Within HSE06, the Al_Ga–v_Ga complex in gallium nitride (GaN) (charge -2, spin 1/2, about C1 symmetry, nucleus: Ga with 4 N at 1.94 to 1.96 Å, 4.74 Å from the atom with the most spin) (remark: the isotropic part lacks core polarization) is found to have a ⁶⁹Ga A-tensor eigenvalue of least magnitude of 5.24 MHz, a ⁶⁹Ga A-tensor eigenvalue of intermediate magnitude of 5.35 MHz and a gallium-69 hyperfine parameter along the principal axis of strongest coupling of 10.8 MHz.